Simulation summary

When orthorhombic Ca3P2F4 [Pmm2] is calculated with r2SCAN, the magnetic moment is 0.0 μB per atom. We ran r²SCAN+rVV10 on Rb5Na2Er3(IO3)F15 [P3m1] (remark: 4f moments left out) and found that its magnetic moment is 0.0 μB per atom. We ran r²SCAN+rVV10 on rhombohedral BiSb3Te6 [R-3m] and found that its magnetic moment is 0.0 μB per atom. When orthorhombic ScB [Cmcm] is calculated with r²SCAN+rVV10 (remark: the magnetic order is undecided), the magnetic moment is 0.1 μB per atom.